Calculated properties

Zr2AuC (#194), Si atom occupying a C lattice site, substituted fraction x = 1/8 by r2SCAN+rVV10 -> density of states within about 0.4 eV of the Fermi level 0.637 states/eV per atom
HfTa5C6 (P4/mmm), B substituting for C (site 3 of 4), 1 in 24 by HSE06 -> density of states within about 0.4 eV of the Fermi level 0.240 states/eV per atom
Sr3In11 (#12), Pb atom occupying an In lattice site (10-fold site), substituted fraction x = 1/22 by PBEsol -> density of states within about 0.4 eV of the Fermi level 0.391 states/eV per atom
InGaS2 (#140) by HISS (remark: doubtful: the average over energy may be far from the value at the Fermi level itself, and can even change the other way) -> density of states within about 0.4 eV of the Fermi level 0.035 states/eV per atom
Cr2Ti2WC5 (#166), Bi atom occupying a W lattice site, substituted fraction x = 1/4 by PBEsol -> density of states within about 0.4 eV of the Fermi level 0.518 states/eV per atom, spin polarisation near the Fermi level 21.68 %, net spin moment of the cell 8.151 μB, largest spin moment on one atom 1.159 μB
TiRh3In2 (#123), Nb atom occupying a Ti lattice site, substituted fraction x = 1/4 by PBEsol -> density of states within about 0.4 eV of the Fermi level 0.652 states/eV per atom
D019 Ti3In, Co atom occupying a Ti lattice site, substituted fraction x = 1/18 by rVV10 -> density of states within about 0.4 eV of the Fermi level 1.258 states/eV per atom, spin polarisation near the Fermi level 0.31 %, net spin moment of the cell 2.171 μB, largest spin moment on one atom 1.279 μB
Pt5Al3 (#55), Ni atom occupying an Al lattice site (next to 2 Al and 10 Pt), substituted fraction x = 1/12 by HSE06 -> density of states within about 0.4 eV of the Fermi level 0.220 states/eV per atom